Compound, Case, Theory, Remark, "Transition-state level on the energy profile, with the gas-phase reactant as zero [eV]"
decomposition of surface-bound CH₃OH to surface-bound CH₂OH and H on Rh(211) with 9.4 coadsorbed CO per nm², 1.07 nm² cell, r²SCAN+rVV10//rev-vdW-DF2, "the same calculation in rev-vdW-DF2 missed its lab check on clean surfaces' barriers; the barrier may be far too high, as the path may not begin at the reactant's lowest pose; any barrier to entering the layer is left out; the slab's lower magnetic state isn't used", 0.04
reaction Ru(C2H5)Cp(CO)2* → Ru(C2H5)(CO)2* + (Cp)* on Ru(10-15) precovered with 4.1 C2H5 per nm², 1.69 nm² cell, rev-vdW-DF2, "this method missed its lab check on clean surfaces' barriers; the barrier may be far too high, as the path may not begin at the reactant's lowest pose; the saddle has no imaginary mode on a rigid slab; any barrier to entering the layer is left out; DFT didn't follow the whole path", -0.93
HCOOH* decomposition to COOH* + H* over Ir(211) in the presence of coadsorbed ethylcyclopentadienyl (EtCp) at 1.6 nm⁻², 1.82 nm² cell, optB88-vdW//rev-vdW-DF2, the same calculation in rev-vdW-DF2 missed its lab check on clean surfaces' barriers; any barrier to entering the layer is left out, -0.75
the reaction Ni(CH2CHCH2)2* → Ni(CH2CHCH2)(CH2CHCH)* + H* on Al/Ni-terminated NiAl(110) precovered with 2.1 CH2CHCH2 per nm², 0.94 nm² cell, r²SCAN+rVV10//rev-vdW-DF2, the same calculation in rev-vdW-DF2 missed its lab check on clean surfaces' barriers; any barrier to entering the layer is left out, -0.10
elementary step Mo(PF₃)₆* → Mo(PF₃)₅* + PF₃* over Mo/Si-terminated MoSi₂(110) (tetragonal phase), -, RPBE//rev-vdW-DF2, "only an estimate, as no saddle converged", 2.03
HCOOH* decomposition to COOH* + H* over Mo(110) in the presence of coadsorbed ethylcyclopentadienyl (EtCp) at 2.3 nm⁻², 1.75 nm² cell, optB88-vdW//rev-vdW-DF2, "the same calculation in rev-vdW-DF2 missed its lab check on clean surfaces' barriers; the barrier may be far too high, as the path may not begin at the reactant's lowest pose; any barrier to entering the layer is left out", -1.05
SiH₃N(CH₃)₂* → SiH₂N(CH₃)₂* + H* on Si-terminated C54-TiSi₂(111) with preadsorbed N(CH₃)₂ at 3.7 nm⁻², 1.36 nm² cell, rev-vdW-DF2, "this method missed its lab check on clean surfaces' barriers; the layer rearranges into a higher form than its reference, and a lower one may exist; any barrier to entering the layer is left out", 0.10
splitting of surface-bound Si₃H₈ into surface-bound SiH₃SiH₂SiH₂ and H on the Ni/Si-terminated (111) face of NiSi already carrying 1.7 CH₂CHCH₂ adsorbates per square nanometer, 1.16 nm² cell, rev-vdW-DF2, this method missed its lab check on clean surfaces' barriers; the saddle has no imaginary mode on a rigid slab; any barrier to entering the layer is left out; the saddle is mainly another motion than the bond's breaking, -0.51